First-principles data

Crystal	Symmetry	Theory	Remark	E_ads(dissociated N2, adjacent fragments, r2SCAN) [eV]
Al4 Fe5 Ga1(001) surface	P4/mmm	r²SCAN	on (001), next to Al and Fe	0.10
Fe3 Ge2 Mn3(10-10) surface	P-6m2	r²SCAN	on the MnGe side of (10−10), next to Fe and Mn	-1.83
Ga1 Mo2(01-11) surface	P-3m1	r²SCAN	on (01−11), next to Ga and Mo	-1.93